First-principles data

Rh in Fm-3m, free-standing 1.14 nm thick (100) film, 6 atomic layers, 300 K, current along [011], by projection on atomic spheres by r²SCAN => G_layer/G_total (ballistic, layer 1 from the top) 17.9 %, G_layer/G_total (ballistic, layer 2 from the top) 17.1 %, G_layer/G_total (ballistic, layer 3 from the top) 14.9 %
amorphous InGaZnO4 of low density (5.53 g/cm³), Ga atom (with a share of the trapped electrons; neighbours O at 1.84, 1.90 and 1.93 Å; nearest metal Zn at 2.34 Å; 1.7 Å from the defect) at an O vacancy (charge 0; the missing O was bonded to 2 Ga and 3 Zn; nearest metals Zn at 1.7 Å, Ga at 1.7 Å, Ga at 2.3 Å, Zn at 2.4 Å and Zn at 2.5 Å) by r2SCAN ΔSCF (remark: not checked against measurements; a learned potential made the glass) => Ga 2p binding energy relative to the average for gallium in the defect-free film -0.33 eV
elementary step MoN(CO)* → Mo(CO)* + N* over Mo/N-terminated β-Mo2N(001) by harmonic transition-state theory on rev-vdW-DF2 (remark: this method missed its lab check on barriers; the saddle has no imaginary mode on a rigid slab) => log10 of the rate constant of the forward reaction in s⁻¹ at 200 °C 5.5, log10 of the rate constant of the forward reaction in s⁻¹ at 300 °C 6.7, log10 of the rate constant of the forward reaction in s⁻¹ at 400 °C 7.5, base-10 logarithm of the per-site reverse rate constant in s⁻¹ at 300 °C and unit coverages 7.8
reaction RuH* → Ru* + H* on Ru/Si-terminated CsCl-type RuSi(110) by harmonic transition-state theory on optB88-vdW//rev-vdW-DF2 (remark: the same calculation in rev-vdW-DF2 missed its lab check on barriers) => log10 of the rate constant of the forward reaction in s⁻¹ at 200 °C 8.6, log10 of the rate constant of the forward reaction in s⁻¹ at 300 °C 9.4, log10 of the rate constant of the forward reaction in s⁻¹ at 400 °C 10.0, base-10 logarithm of the per-site reverse rate constant in s⁻¹ at 300 °C and unit coverages 11.2
two-atom system of uncharged O and Cu in free space, ΔE = E_pair − ΣE_atom, lowest electronic state identified by scalar-relativistic CCSD(T) (remark: not checked against measurements) => interaction energy at a separation of 0.4 Å 902.5 eV, interaction energy at a separation of 0.45 Å 625.5 eV, interaction energy at a separation of 0.5 Å 441.6 eV, interaction energy at a separation of 0.6 Å 233.8 eV, interaction energy at a separation of 0.7 Å 131.9 eV, interaction energy at a separation of 0.8 Å 77.30 eV
bimolecular gas-phase exchange HfF4 + Al(CH3)3 → Hf(CH3)F3 + Al(CH3)2F by collision-limit rate theory on ωB97M-V//ωB97X-D3(BJ) (remark: not checked against measurements; no saddle was found, and the real rate may be far lower; the pair may be trapped as a complex) => log10 of an upper limit on the rate constant (cm³ molecule⁻¹ s⁻¹) at 100 °C in the high-pressure limit -10.0, log10 of an upper limit on the rate constant (cm³ molecule⁻¹ s⁻¹) at 200 °C in the high-pressure limit -9.8, log10 of an upper limit on the rate constant (cm³ molecule⁻¹ s⁻¹) at 300 °C in the high-pressure limit -9.6, log10 of an upper limit on the rate constant (cm³ molecule⁻¹ s⁻¹) at 400 °C in the high-pressure limit -9.6
slab model of the orthorhombic Pca21 ZrO2 (001) surface (free-standing, 6 cation layers), polar axis c, with 2 × (OH⁻ added on the positive face and H⁺ added on the negative face) per 27 Å² cell, faces named by its polarization as cut by r2SCAN on r2SCAN+rVV10 geometries (remark: not checked against measurements; the film left that phase as it relaxed, and what it became depends on the search; rough, as the bare film leaves this phase) => adsorption energy ΔE_ads of H2O on the bare slab, normalized per pair of surface charges added (negative if stabilizing) -2.214 eV
gaseous IrI, name: iridium monoiodide by B2GP-PLYP-D3(BJ)//ωB97X-D3(BJ) (remark: not checked against measurements; includes a large, rough spin-orbit shift; the ion may have a lower form) => AIE 8.51 eV
polar orthorhombic (Pca21) Hf0.5Zr0.5O2 with Ce on 6.25% of the cation sites, uniform cation-plane-crossing switching path through Pbcm (oxygen crosses), (111) film, ε_biax = -3%, one quasirandom Hf15Zr15Ce2O64 cell by GGA-PBEsol (remark: the same calculation in r2SCAN+rVV10 missed its lab check; real films switch at far lower fields) => intrinsic Ec from the steepest slope of the path (forward) 16.0 MV/cm, intrinsic coercive field from max. dE/dP along the path, backward switching 14.5 MV/cm
gallium arsenide (GaAs), Zr incorporated on the Ga sublattice (Zr(Ga)), charge +1, atom: Ga with 4 As at 2.44 to 2.48 Å, 4.1 Å from the defect by r2SCAN ΔSCF (remark: such values missed their lab check, which had only other elements; one k-point can split like atoms by about 0.3 eV) => binding-energy shift of the Ga 2p photoemission peak from its position in the defect-free material 0.27 eV, Ga 2p initial-state CLS vs. defect-free bulk 0.28 eV, screening contribution to the Ga 2p binding-energy shift with respect to the pristine crystal -0.01 eV
vanadium on Hf's site in free-standing monolayer 1T-HfS2 by HSE (remark: such sites, shapes and spins missed their lab check) => minimum V–S distance for defect charge -2 2.56 Å, Bader charge of V for the defect in charge state -2 1.35 e
Se-substituted GaN (P63mc, N-site dopant fraction 2.78%, dopant concentration 1.2×10²¹ cm⁻³), periodically repeated neutral dopants, lattice constants fixed at the undoped r2SCAN values, no SOC by LAK on r2SCAN geometries (remark: the same calculation in HSE06 missed its lab check) => calculated carrier-induced bandgap shift at matched electron density (undoped host, uniform neutralising background) -0.022 eV, increase in the optical gap ΔEg,opt (undoped host, equal electron density in jellium) 1.471 eV, optical effective mass of the undoped host with the same number of electrons added in a jellium background 0.459 mₑ, intraband plasma frequency of the pure host at equal electron doping with a homogeneous neutralizing background 1.91 eV
amorphous phase of In-Ga-Zn-O with 2:1:2 cation stoichiometry, O atom (bonded to 2 In and 2 Zn at 1.98 to 2.12 Å), quenched sample no. 2, free of defects by r2SCAN with semicore states (remark: such values missed their lab check; a learned potential made the glass) => C_Q(¹⁷O) 3.13 MHz
diamond cubic Si in Fd-3m, As on Si's site next to interstitial F, charge 0, C3v symmetry, atom: the defect's F, with 1 Si as neighbours by PBEsol at r2SCAN's lattice => Einstein wavenumber ν̃_E (stiffest axis, rest of the 64-site supercell held fixed) 378 cm-1
restructured fluorinated (-111)-oriented monoclinic HfO2 surface with F, after exchanging 1.5 × 10¹⁴ O atoms/cm² for 2 F apiece, 1.31 nm² surface cell by r2SCAN+rVV10 (remark: a rebuilt layer, which a real surface needn't reach; from a provisional projection) => avg. ICOHP of intact Hf–F/Hf–O back bonds, before modification, surface Hf binding 1 added F -4.06 eV, post-modification mean ICOHP of intact back-bonds to F and O at surface Hf sites with 1 added F -4.18 eV
porous organosilicate glass (SiCOH) with two methyl groups to three Si (modelled as Si27C18O45H54), reaction Si-CH3 + NH3 → Si-NH2 + CH4 of one molecule with one Si-CH3 bond, at one 1.84 Å bond picked for a low transition state and for a low product, with the attacked Si bonded to 3 O and 1 C, and the leaving C to 3 H and 1 Si at angles of 111°, 111° and 111° to the bond by r2SCAN+rVV10 (remark: this method missed its lab check on reaction energies; the glass is a bond-switching model) => reaction energy ΔE (from the isolated molecule and bare glass, byproduct released as gas, negative if favorable) -0.78 eV
(0001)-oriented crystalline SiO2 (α-quartz) with 9.7 geminal surface hydroxyls per nm², C atom (in C3H9Si; bonded to 3 H and Si; one of 3 alike) of the adsorbed product of the step O-H* + SiMe3(NMe2) → O-SiMe3* + HNMe2, coverage 0.70 × 10¹⁴ cm⁻² by r2SCAN on r2SCAN+rVV10 geometries (remark: the product may have lower forms) => Q_Bader of C (ground state) -0.79 e, final-state Bader charge of C, including the core-hole charge -1.41 e, Bader electrons gained by the adsorbate upon core-hole creation (overestimates the charge transfer) 0.07, initial-state C 1s CLS range over like atoms (max − min) 0.06 eV
gaseous GeCl3(OH), name: trichloro(hydroxy)germane by ωB97M-V without VV10//ωB97X-D3(BJ) (remark: not checked against measurements) => static isotropic electronic polarizability α_iso 11.1 Å³
bare molybdenum(110) versus amorphous SiO2, OH coverage 4.1 nm⁻², initial uptake of bis(ethylbenzene)molybdenum after the inhibitor acetic acid (100 Pa; a layer with a one-molecule gap in each cell wherever it stays), precursor pressure at the surface 10 Pa by transition-state theory on r2SCAN+rVV10 (no better than guessing on published processes) (remark: this method missed its lab check on sticking probabilities; first steps on ideal surfaces, not a film's selectivity; one patch of a glass that a learned potential made; the slab has a lower form; this approach missed its lab check on selectivity; uptake on SiO2 is rough) => log10[uptake rate on Mo(110) / uptake rate on SiO2] at 150 °C 21.0
dissociation of adsorbed acac into adsorbed CH3C(O)CC(CH3)O and H on Ir(111), acac: acetylacetonate by optB88-vdW//rev-vdW-DF2 (remark: not checked against measurements) => reaction energy for separately adsorbed reactants and products -0.36 eV
hexagonal La2O3 in P-3m1, Er on La's site by DD-RSH-CAM (remark: this charge state isn't settled) => dNN(Er–O) at q = -2 2.19 Å, Er off-site displacement, q = -2 0.12 Å
transition state of the gas-phase ligand exchange TiI4 + Al(N(CH3)2)3 → Ti(N(CH3)2)I3 + Al(N(CH3)2)2I, along the singlet reaction coordinate by ωB97X-D3(BJ) => Al-I distance (forming bond) 3.09 Å, Mayer bond order (MBO) of the Al–I bond being formed 0.20
gaseous Al(CH3)Br2, 10 Pa in 100 Pa of N2 by unimolecular rate theory on ωB97M(2)//PBE0-D3(BJ) (remark: the same calculation in ωB97M-V missed its lab check on main-group rates) => lg(k_upper / s⁻¹) at 100 °C, one-step unimolecular decomposition, sum over channels -30.5, lg(k_upper / s⁻¹) at 200 °C, one-step unimolecular decomposition, sum over channels -20.3, lg(k_upper / s⁻¹) at 300 °C, one-step unimolecular decomposition, sum over channels -13.9, lg(k_upper / s⁻¹) at 400 °C, one-step unimolecular decomposition, sum over channels -9.6, temperature at which the upper bound on the total single-step unimolecular decomposition rate constant reaches 0.01 s⁻¹ 725 °C
bare TiN(100) vs. a-Al2O3, σ(OH) = 7.2 nm⁻², initial uptake of bis(tert-butylimido)bis(dimethylamido)molybdenum after the inhibitor 3-hexyne (100 Pa; a full layer wherever it stays), precursor pressure at the surface 10 Pa by transition-state theory on rev-vdW-DF2//r2SCAN+rVV10 (no better than guessing on published processes) (remark: this method missed its lab check on sticking probabilities; first steps on ideal surfaces, not a film's selectivity; one patch of a glass that a learned potential made; the slab has a lower form; this approach missed its lab check on selectivity; uptake on TiN(100) is rough) => log10 of the uptake rate ratio, TiN(100) versus Al2O3, 150 °C 0.2
the gas-phase reaction PtF6 → PtF5 + F by ωB97M-V//PBE0-D3(BJ) (remark: not checked against measurements; the functionals disagree widely; spin-orbit coupling is treated only roughly) => bond dissociation energy at 298 K (as an enthalpy) 183.4 kJ/mol, Gibbs energy change on reaction at 298 K and 1 bar 133 kJ/mol, Gibbs energy change on reaction at 500 K and 1 bar 99 kJ/mol, Gibbs energy change on reaction at 700 K and 1 bar 66 kJ/mol
tantalum arsenide (TaAs) in No. 109, freestanding [110]-oriented nanowire, 0.95 nm in diameter,, modeled as a periodic Ta10As10 cell of 20 atoms by PBEsol on rescaled r2SCAN geometries (remark: partly reconstructed from the ideal cut) => electronic DOS per atom at the Fermi energy (smearing applied, Fermi energy in the bandgap) 0.431 states/(eV atom)
AlH(CH3) adsorbed on Al-terminated RuAl(100) precovered with 22.3 Ru per nm², 1.07 nm² cell by optB88-vdW//rev-vdW-DF2 (remark: the same calculation in rev-vdW-DF2 missed its lab check on clean surfaces; a bond is so stretched that an adsorbate may be little more than its pieces; the program warned about an electronic state; the layer is metastable) => E_form (ref. Al(s), CH4(g)) -2.63 eV, change in E_ads with respect to the pristine surface (positive = less strongly bound) -2.68 eV
CH3CCH/Ru(10-11) by detailed balance with unit sticking on r2SCAN+rVV10//rev-vdW-DF2 (remark: the same calculation in rev-vdW-DF2 missed its lab check on binding energies) => log10 k_des (s⁻¹) at 200 °C -21.0, log10 k_des (s⁻¹) at 300 °C -14.3, log10 k_des (s⁻¹) at 400 °C -9.7
Y-doped rocksalt Al0.75Sc0.25N with 12.5% of the cation sites substituted, σ = 0, single SQS configuration, Al30Sc12Y6N48 by DFT-LDA (remark: not checked against measurements) => cell length a 4.267 Å
gas-phase reaction InH2I → InH + HI by transition-state theory on ωB97M-V//PBE0-D3(BJ) (remark: not checked against measurements) => log10 of the first-order rate coefficient at the high-pressure limit, in s⁻¹, at 200 °C -7.0, log10 of the first-order rate coefficient at the high-pressure limit, in s⁻¹, at 300 °C -3.4, log10 of the first-order rate coefficient at the high-pressure limit, in s⁻¹, at 400 °C -0.8
CoSi2, A step (close-packed, with a square microfacet) on the (111) surface, fluorite structure, unreconstructed, terrace ending in a whole Si-Co-Si layer, one layer high, from the vicinal (113) surface with terraces 5.4 Å wide, third lowest-energy edge termination in PBEsol at midway chemical potentials, whose least coordinated atom is Co with 4 neighbours, with 1 fewer Si atom per period than the crystal and its terraces would have by LDA on rescaled PBEsol geometries (remark: the same calculation in r2SCAN+rVV10 missed its lab check) => step formation energy per period at chemical potentials midway between the elemental limits 1659 meV, step energy per unit length at chemical potentials midway between the pure-element limits 443.9 meV/Å, E_step per period (Co-rich, μ_Co = μ of pure Co) 1198 meV, E_step per period (Si-rich, μ_Si = μ of pure Si) 2121 meV
gas-phase reaction Ti(NMe2)4 + SiH4 → TiH(NMe2)3 + SiH3(NMe2) by ωB97M-V//PBE0-D3(BJ) (remark: not checked against measurements) => reaction enthalpy change, ΔH_rxn (298 K) 47.5 kJ/mol, Gibbs energy change on reaction at 298 K and 1 bar 39 kJ/mol, Gibbs energy change on reaction at 500 K and 1 bar 31 kJ/mol, Gibbs energy change on reaction at 700 K and 1 bar 22 kJ/mol